formula, system, theory, remark, IAO atomic charge of silicon in the electronic ground state [e]
SiO2 on Si(001), "Si atom (bonded to 1 C at 1.86 Å and 3 Si at 2.33 to 2.40 Å; bonded to the added C; 0.7 Å into the Si from the interface) at a Si dangling bond (backed by three Si, a model of the Pb1 centre) with added CH3 (charge 0; 0.5 Å into the amorphous SiO2 from the interface) in a stack", HSE06, one small model of the interface, 0.21
HfSiO4/Si(001), "Si atom (bonded to 1 O at 1.67 Å, 2 Si at 2.36 to 2.37 Å and 1 Hf at 2.79 Å; 1.3 Å from the defect's centre; 0.4 Å into the Si from the interface) at an O vacancy (charge 0; 0.4 Å into the amorphous HfSiO4 from the interface) in a stack", HSE06, one small model of the interface, 0.31